* BiScTe3 (R3m): r2SCAN+D4 bulk modulus 29 GPa
* Zn3Ta2O8 (C2/c): r2SCAN meta-GGA bulk modulus 133 GPa
* Ge3Se2S (P3m1): r2SCAN+rVV10 bulk modulus 40 GPa
* Nb3Mn3C (Fd-3m): GGA-PBEsol bulk modulus 251 GPa
* TlMnF4 (C2/c): r2SCAN+U bulk modulus 38 GPa
* V3GeC (Cmcm): r2SCAN meta-GGA bulk modulus 212 GPa
* Mn2V3O8 (Pca21): r2SCAN+U bulk modulus 139 GPa
* LaAsP4 (P2_1/m): r2SCAN+rVV10 bulk modulus 60 GPa
* AgMnAs2O7 (C2): r2SCAN+U bulk modulus 100 GPa
* CuMn5S8 (F-43m): r2SCAN meta-GGA bulk modulus 77 GPa
* Hf2Mn3Ni (R-3m): r2SCAN meta-GGA bulk modulus 112 GPa
* CaBeSi2As4 (I-4): r2SCAN meta-GGA bulk modulus 63 GPa